Simulation summary

crystal, case, method, remark, result
"PtSSe/SnS₂ van der Waals bilayer midway between AbC AbC and AbC BcA stacking, upper PtSSe layer with S facing SnS₂, Se facing vacuum and Pt in between", "stacking order: bottom → top, anions: uppercase, in-plane lattices: strained to match", optB86b-vdW, not checked against measurements; sensitive to the choice of valence shells, E_rel (reference: AbC AbC stacking) 29.04 meV per unit cell; interlayer gap Δz between the interfacial atomic planes 2.963 Å
a parallel bilayer of MgCl2 on ZrS2 in AbC BcA stacking, "sites lettered from the bottom, anions in capitals, strained to a common lattice", r2SCAN+rVV10, not checked against measurements, E_rel (reference: AbC AbC stacking) 7.24 meV per unit cell; interlayer gap Δz between the interfacial atomic planes 3.153 Å; electrostatic potential difference (vacuum above minus vacuum below) 57.9 mV; interlayer shear phonon frequency with the layers treated as rigid 16.7 cm⁻¹; interlayer breathing mode of rigid layers 40.1 cm⁻¹; bottom-to-top interlayer electron transfer Δn -1.53 ×10¹² cm⁻²